DFT results

Compound & Functional & Remark & Result \\
\hline
cubic Al(100) deposited on orthorhombic NiSb₂(101) & r²SCAN+rVV10 & - & interfacial work of separation 1.39 J m-2; shortest nearest-neighbour distance across the interface 2.48 Å; Φ(film) − Φ(substrate) -0.298 eV \\
cubic RuAl(110) deposited on orthorhombic GeSe(100) & r²SCAN+rVV10 & this method failed a lab check: work of separation & interfacial work of separation 1.94 J m-2 \\